Simulation summary

formula	symmetry	system	theory	remark	result
COOH(a) → CO(a) + OH(a) on the iridium (100) surface	-	-	harmonic transition-state theory on optB88-vdW//rev-vdW-DF2	the same calculation in rev-vdW-DF2 missed its lab check on barriers	log10 of the forward rate constant in s⁻¹ (200 °C) 8.6; log10 of the forward rate constant in s⁻¹ (300 °C) 9.5; log10 of the forward rate constant in s⁻¹ (400 °C) 10.1; log10 of the backward rate constant in s⁻¹ (300 °C, per site at unit coverages) 2.1
formation of Al(CH3)2* and H* from AlH(CH3)2* on the Al/Co-terminated CoAl(110) slab with Cl preadsorbed at an areal density of 6.6 nm⁻²	-	surface cell area 0.91 nm²	rev-vdW-DF2	-	Al-H distance in the transition state (breaking bond) 2.29 Å; magnitude of the transition state's imaginary frequency (rigid slab) 275 cm-1; net Bader charge on the adsorbate in the transition state 0.33 e; zero-point correction to the forward barrier -0.04 eV
reaction of [HfF3(H2O)5]⁺ with F⁻ in water to give dissolved [HfF4(H2O)4] and H2O	-	-	r2SCAN-D4/SMD//B3LYP-D4 with 12 explicit outer waters	the same calculation in ωB97M-V/SMD missed its lab check; the method's mean absolute error on like measurements is 2.9 log units	log10 of the binding constant at 25 °C 3.5
amorphous Ga-Zn-O with Ga:Zn = 1:1	-	O atom (bonded to 2 Ga and 1 Zn at 1.77 to 2.14 Å), defect-free, melt-quenched sample 4	r²SCAN	such values missed their lab check; a learned potential made the glass	quadrupole coupling C_Q of ¹⁷O -5.01 MHz; field-gradient asymmetry η 0.30
hydroxylated m-ZrO2(-111) surface at a bridging OH coverage of 4.5 nm⁻²	-	band of the antisymmetric Hf-O stretch of O bonded to Hf and Zr (mixed with the Zr-O stretch of O bonded to Hf and Zr; antisymmetric Zr-O stretch of O bonded to Hf and three Zr; 2 modes per cell) at the reacting site after the step O-H* + O-HfCl3* → (O)2HfCl2* + HCl (earlier: HfCl4 binds at O-H and loses Cl as HCl), cell area 1.3 nm²	rev-vdW-DF2	such values missed their lab check in r2SCAN+rVV10; the product may have lower forms; less sure, as it couples to atoms that were held	harmonic wavenumber (intensity-weighted mean) 540 cm-1
gas-phase reaction PtF6 + HCl → PtClF5 + HF	-	-	transition-state theory with Eckart tunneling on CCSD(T)//ωB97X-D3(BJ)	the same calculation in ωB97M-V missed its lab check on rates; a large T1 diagnostic; overstated, as the saddle lies below the reactants; strong spin-orbit coupling is left out; its basis overbinds saddles with such heavy atoms, so the barrier is probably too low	log10 of the rate constant in cm³ molecule⁻¹ s⁻¹ (100 °C, high-pressure limit) -13.3; log10 of the rate constant in cm³ molecule⁻¹ s⁻¹ (200 °C, high-pressure limit) -12.8; log10 of the rate constant in cm³ molecule⁻¹ s⁻¹ (300 °C, high-pressure limit) -12.4; log10 of the rate constant in cm³ molecule⁻¹ s⁻¹ (400 °C, high-pressure limit) -12.2
fluorinated monoclinic HfO2(-111), with 18.3 F per nm²	-	top Hf atom (originally bonded to 6 F; already out on the surface, 6.3 Å from its lattice site) carrying 2 OH (the surface has 2 F fewer), in a rebuilt form of the surface, 1.31 nm² cell	r2SCAN+rVV10	the surface has many rebuilt forms, and lower ones may exist; the surface is metastable, as it has a lower form	Bader charge of the Hf atom 2.83 e; total Bader charge of the ligands -1.30 e; outward displacement of the Hf atom -1.32 Å; length of the Hf atom's shortest bond to the surface 2.12 Å; number of the Hf atom's remaining bonds to the surface 2
Ti	P6_3/mmc	freestanding nanowire (growth direction [10-10], diameter 0.59 nm), 8-atom repeat unit	PBEsol on rescaled r2SCAN geometries	not checked against measurements; partly reconstructed from the ideal cut	excess energy over the bulk crystal (0 K) 1.572 eV/atom; excess energy per nominal surface area (0 K) 2.19 J/m²
extra hydrogen atom in an interstitial position near the boundary between Al2O3 (amorphous) and MoS2 (monolayer)	-	0.4 Å into the monolayer MoS2 from interface 1, bonded to 1 O at charge +1, bonded to 1 S at charge -1, Fermi level at the VBM of monolayer MoS2, against H2 molecules	HSE06+D3(BJ)	one site in one model; includes a wider rearrangement of the stack; not checked against measurements	formation energy (charge 0) 1.36 eV
hydroxylated α-cristobalite SiO2(101) (single silanols, 4.9 OH/nm²)	-	band of the bend of OH bonded to Si (mixed with the Si-O stretch of OH bonded to Si; motion of the slab's own bonds; 2 modes per cell) at the reacting site before the step O-H* + SiMe3Cl → O-SiMe2Cl* + CH4, cell area 1.6 nm²	r2SCAN+rVV10	not checked against measurements	infrared intensity (per cell, field normal to the surface) 2.3 km/mol
amorphous In-Ga-Zn oxide (In:Ga:Zn = 2:1:3)	-	O atom (bonded to 1 In and 3 Zn; 3.66 Å from the defect) at an O vacancy (charge +2; the missing O was bonded to 3 In and 1 Zn; nearest metals In at 2.1 Å, In at 2.4 Å, In at 2.7 Å, Zn at 2.8 Å and Zn at 3.4 Å)	r²SCAN	such values missed their lab check; a learned potential made the glass; includes a lasting rearrangement of the glass; the sign means little, as η is near 1	quadrupole coupling C_Q of ¹⁷O 2.46 MHz; field-gradient asymmetry η 0.93
Mo(CH2CHCHCH2)3* → Mo(CH2CHCHCH2)2(CH2CHCCH2)* + H* on Mo(110) precovered with 1.7 CH2CHCHCH2/nm²	-	surface cell area 1.75 nm²	harmonic transition-state theory on r2SCAN+rVV10//rev-vdW-DF2	the same calculation in rev-vdW-DF2 missed its lab check on clean surfaces' barriers; may be too fast, as any rise to the separated fragments isn't counted	log10 of the forward rate constant in s⁻¹ (200 °C) 6.3; log10 of the forward rate constant in s⁻¹ (300 °C) 7.5; log10 of the forward rate constant in s⁻¹ (400 °C) 8.3
Zn2SnO4 (P4122) doped with 3.1×10^21 cm^-3 Si on Sn sites (25% substitution)	-	neutral dopants in a periodic supercell, undoped r2SCAN lattice parameters	r²SCAN	not checked against measurements	mean linear lattice strain if the cell were freed -1.338 %; lattice strain along c if the cell were freed -1.565 %; lattice strain perpendicular to c if the cell were freed -1.225 %; linear lattice strain per dopant density -4.34 Å³; calculated change in the band gap from the dopants' lattice strain alone 0.173 eV
a free-standing (11-20) film of 8 cation layers cut from hexagonal (P-3m1) La2O3	-	indexed on a 3.9 × 3.9 × 6.1 Å cell, with 2 H2O taken up on each face per 41 Å² cell	r2SCAN+rVV10	not checked against measurements	energy relative to the bulk hexagonal (P-3m1) phase and free H2O at 0 K -8.1 meV per cation
amorphous In-Ga-O with In:Ga = 3:1	-	O atom (bonded to 2 In and 1 Ga; 2.67 Å from the defect) at interstitial H (charge -1; as H on metal; nearest metals In at 1.8 Å, Ga at 2.1 Å, In at 2.7 Å, In at 2.9 Å and In at 3.3 Å)	HSE06 on r2SCAN geometries	such values missed their lab check; a learned potential made the glass; usually not the lowest form at this charge	quadrupole coupling C_Q of ¹⁷O 5.12 MHz
zinc-blende InP	F-43m	C on P's site next to P on In's site, charge -1, C3v symmetry, local vibrational mode: the highest of 6, mainly a stretch of P-C	r²SCAN	-	share of the mode's kinetic energy (on the defect's C) 0.79; share of the mode's kinetic energy (on the defect's P) 0.20; angle of the motion from a ⟨111⟩ direction (for the defect's C) 0 degrees
amorphous In-Ga-Zn oxide (In:Ga:Zn = 2:1:2)	-	O atom (bonded to 1 Ga and 3 Zn; 2.88 Å from the defect) at an O vacancy with one H 3.2 Å away (charge -1; as H on metal; the missing O was bonded to 1 In, 1 Ga and 2 Zn; the metals nearest to the vacant site are Ga at 1.5 Å, In at 1.9 Å, Zn at 2.2 Å, In at 3.0 Å and In at 3.6 Å)	LAK on r2SCAN geometries	such values missed their lab check; a learned potential made the glass; metals trap two of the electrons, and in HSE06 such forms are almost never as stable as charge +1	quadrupole coupling C_Q of ¹⁷O -2.61 MHz
3C-SiC	F-43m	vacancy of C, net spin 0 μB at charge +2 and 1 μB at charge +1	HSE	-	mass-weighted displacement ΔQ between the charge states (+2/+1) 1.64 amu^½ Å; largest displacement of an atom between the charge states (+2/+1) 0.13 Å
In-Ga-Zn oxide (amorphous, 4:1:1 metal atomic ratio)	-	O atom (of a hydroxyl; neighbours In at 2.14 Å (which has 5 O), In at 2.30 Å (5 O), In at 2.34 Å (5 O); H at 0.991 Å; 0.99 Å from the defect) at an O vacancy holding two H (charge +2; as one H on metal and a hydroxyl; the missing O was bonded to 4 In; nearest metals In at 2.1 Å, In at 2.3 Å, In at 2.5 Å, In at 2.6 Å and Ga at 3.3 Å)	HSE06 on r2SCAN geometries	such values missed their lab check; a learned potential made the glass	quadrupole coupling C_Q of ¹⁷O -4.97 MHz; field-gradient asymmetry η 0.50
*CHCHCHCCHCH → *CHCHCCHCHC + *H over Rh(100)	-	-	r2SCAN+rVV10//rev-vdW-DF2	the same calculation in rev-vdW-DF2 missed its lab check	activation barrier from the adsorbed reactant 0.60 eV
ferroelectric LiTaO3	R3c	interstitial Pd	DD-RSH-CAM	the guest may have taken a host atom's site	distance from the Pd atom to its nearest neighbour, O (charge +4) 1.94 Å; distance from the Pd atom to its nearest neighbour, O (charge +2) 2.17 Å; distance from the Pd atom to its nearest neighbour, O (charge +1) 2.17 Å; distance from the Pd atom to its nearest neighbour, O (charge 0) 2.07 Å
ordered In0.75Al0.25As	P-43m	Pb on the Al site, ordered alloy, chemical potentials referenced to the elemental phases	rev-vdW-DF2 with HSE06 band edges	not checked against measurements	formation energy with Fermi level in mid gap 1.65 eV; most stable charge with Fermi level in mid gap 1 e
In-Ga-Zn oxide (amorphous, 1:2:1 metal atomic ratio)	-	In atom (bonded to 5 O; 3.03 Å from the defect) at an O vacancy holding two H (charge +2; as one H on metal and a hydroxyl; the missing O was bonded to 2 In, 1 Ga and 1 Zn; nearest metals Zn at 2.0 Å, In at 2.2 Å, In at 2.3 Å, Ga at 2.5 Å and In at 3.4 Å)	r²SCAN	not checked against measurements; a learned potential made the glass; without the cell's charged background, about 0.2 eV higher per unit of positive charge; with the core hole its sign may differ	initial-state In 1s binding-energy shift (relative to its element's mean in the defect-free film) 0.68 eV; initial-state In 1s binding-energy shift (relative to the same atom without the defect) 0.60 eV
β-Si3N4	-	defect pair of B on the Si site and a missing N atom, at the N site with 3 Si neighbors (average distance 1.73 Å), spin moment 0 μB in the +2 charge state and 1 μB in the +1 charge state	DD-r2SCAN	one charge is never the lowest (negative U); from an extrapolated curve; such barriers missed their lab check, and real ones can be far lower	classical capture barrier from the configuration-coordinate curves (electron capture at charge +2) 0.92 eV